DFT results

| formula | case | functional | remark | mean Sr–O back-bond ICOHP on the unmodified surface (bonds that stay intact, surface Sr later lifted and bonded to 1 added Cl) [eV] | post-modification average ICOHP of the intact back-bonds to O from a raised surface Sr coordinated to 1 added Cl [eV] |
|---|---|---|---|---|---|
| TiO2-terminated tetragonal SrTiO3(001), initially clean, with 14.9 HCl nm⁻² adsorbed | in-plane supercell area: 1.21 nm2 | r2SCAN+rVV10 | a rebuilt layer, which a real surface needn't reach; from a provisional projection | -0.58 | -0.76 |